Simulation summary

Compound	System	Functional	Remark	Segregation energy from its most stable site in bulk Ru (negative if bound) [eV]
interstitial-site C at the 64° asymmetric boundary joining (8 -9 1 12) and (3 2 -5 -18) grain surfaces in Ru (hcp)	site at rank 2 of 106 in descending stability according to a machine-learned interatomic potential, solute atoms per area 0.8 nm⁻²	r2SCAN meta-GGA	not checked against measurements	-1.48